Simulation summary

compound  system  functional  remark  result
Ta_Ti at the (113) twin boundary in C54 TiSi2  Ti-site substitution at a distance of 1.2 Å from the boundary plane, 0.72 nm² per solute atom, lattice parameters ordered a < b < c  r2SCAN  not checked against measurements  solute segregation energy, referenced to a substitutional site in bulk TiSi2 (negative values favour segregation) 0.24 eV
Ti→W substitution at the coincident-site-lattice interface of C54 TiSi2(001) and cubic 3C-SiC(111) (Si-terminated)  one solute atom per 0.59 nm², matched at 3:7 surface cells, rotated by 10.7°, SiC strained by 1.6% and 1%, with a the shortest axis and c the longest  r2SCAN  not checked against measurements; an idealized interface, with no sites tried inside the SiC  min E_seg vs. substitutional solute in bulk TiSi2 (E_seg < 0: segregation favored) 0.07 eV
C54 TiSi2(001)/TiN(111) (N-terminated) coincidence interface with P at a substitutional Si site  substituting on the most compressed Si site, one solute atom per 1.38 nm², matched at 7:19 surface cells, rotated by 4.2°, TiN strained by -3.1% and -3.6%, with a the shortest axis and c the longest  r2SCAN  not checked against measurements; an idealized interface, with no sites tried inside the TiN; may depend strongly on the coverage  solute segregation energy, referenced to a substitutional site in bulk TiSi2 (negative values favour segregation) 0.81 eV